DFT results

gas-phase ion-pair formation e⁻ + SnMe(NMe2)3 → SnMe(NMe2)2⁺ + NMe2⁻ + e⁻ / PBE0-D3(BJ)//ωB97X-D3(BJ) (remark: not checked against measurements) / thermochemical threshold Eth(0 K): 8.02 eV